At the transition-state theory on HSE06-D3(BJ)//r2SCAN+rVV10 (no better than guessing on published processes) level, the initial uptake of HfCl4 after the inhibitor acetic acid (100 Pa; a layer with a one-molecule gap in each cell wherever it stays) on (100)-oriented Si substrate (2×1, every dimer atom bonded to one H) relative to an amorphous SiO2 substrate (4.1 OH/nm²) (precursor partial pressure 10 Pa) (remark: r2SCAN+rVV10 missed its lab check on sticking probabilities; first steps on ideal surfaces, not a film's selectivity; one patch of a glass that a learned potential made; the limits are for a further step that takes 1 s or no time; the slab has a lower form; this approach missed its lab check on selectivity; uptake on SiO2 may be too low) shows a log10(uptake rate on H-terminated Si / uptake rate on SiO2) at 150 °C (lower bound) of -16.4, a log10(uptake rate on H-terminated Si / uptake rate on SiO2) at 250 °C (lower bound) of -13.8, an upper bound on log10 of the ratio of the uptake rate on H-terminated Si to that on SiO2 at 150 °C of -10.7 and an upper bound on log10 of the ratio of the uptake rate on H-terminated Si to that on SiO2 at 250 °C of -9.1.